amorphous InGaZnO4 (cooled at 270 K/ps), Zn atom (with a share of the trapped electrons; neighbours O at 1.93, 1.95 and 2.01 Å; nearest metal Zn at 2.62 Å; 4.1 Å from the defect) at interstitial H (charge -1; as a hydroxyl; nearest metals Zn at 2.5 Å, Ga at 2.6 Å, Zn at 2.6 Å, Ga at 2.8 Å and In at 2.8 Å)
functional: r2SCAN
remark: not checked against measurements; a learned potential made the glass; it may ionize in a larger cell; metals trap two of the electrons, and in HSE06 such forms are almost never as stable as charge +1; without the cell's charged background, about 0.2 eV higher per unit of positive charge; with the core hole its sign may differ
ΔEB(Zn 1s, initial state) with respect to the pristine-film Zn average: 0.44 eV
initial-state Zn 1s core-level binding energy shift relative to the same atom in the defect-free structure: 0.23 eV